Computed values

Within HSE06 ΔSCF on r2SCAN geometries, a Ga atom (neighbours O at 1.88, 1.92, 1.97 and 2.05 Å; H at 1.63 Å; nearest metal Zn at 2.97 Å; 1.63 Å from the defect) at an O vacancy holding one H (charge -1; as H on metal; the missing O was bonded to 2 Ga and 1 Zn; nearest metals In at 2.0 Å, In at 2.1 Å, In at 2.4 Å, Ga at 2.8 Å and Ga at 3.5 Å) in glassy InGaZnO4 (remark: not checked against measurements; a learned potential made the glass; it may ionize in a larger cell; metals trap two of the electrons, and in HSE06 such forms are almost never as stable as charge +1; without the cell's charged background, about 0.2 eV higher per unit of positive charge) is found to have a core-electron binding energy shift ΔCEBE of Ga 2p from the Ga mean in the defect-free film of -0.51 eV.